| Compound | Symmetry | System | Method | Result |
|---|---|---|---|---|
| MgHf3N4 | Pm-3m | face: (6 1 0) | r²SCAN | average surface energy of the equilibrium crystal shape 1.61 J/m^2; Wulff area fraction of the main facet family 100 %; flatness of the Wulff polyhedron 1; elongation of the crystal's equilibrium form 1; Wulff shape sphericity Ψ 0.81; formation energy ΔEf for a 5 nm crystallite -1.657 eV/atom |
| Ni8O7(O2) | R-3m | face: (0 0 1) | r²SCAN+U+rVV10 | average surface energy of the equilibrium crystal shape 1.37 J/m^2; flatness of the Wulff polyhedron 1.05; elongation of the crystal's equilibrium form 1; Wulff shape sphericity Ψ 0.83; formation energy ΔEf for a 5 nm crystallite -1.021 eV/atom; area fraction of {001} facets in the Wulff shape 6 % |